First-principles data

crystal & method & remark & result \\
\hline
O2 on N's site in free-standing monolayer h-BN & rev-vdW-DF2 & not checked against measurements & formation energy when neutral (from O2 gas and N2 gas) -1.37 eV \\
Mo on W's site beside O on Se's site in free-standing monolayer 2H-WSe2 & r2SCAN+rVV10 & a lower bound, as the guest's own compounds aren't counted; not checked against measurements & ΔEf(q = 0) at the W-rich limit, with μ_Mo set by Mo(bcc) and μ_O by O2(g) -2.95 eV; ΔEf(q = 0) at the Se-rich limit, with μ_Mo set by Mo(bcc) and μ_O by O2(g) -3.76 eV \\
O substitutional at the Cl site of freestanding single-layer BiOCl & HSE06 & not checked against measurements & formation energy when neutral (from O2 gas and Cl2 gas) 2.18 eV \\
substitutional Cr on the S site in freestanding 2H-WS2 monolayer & HSE06 & a hybrid suits the metal reservoir poorly; not checked against measurements & E_f(q = 0) relative to bcc Cr and α-S 3.67 eV \\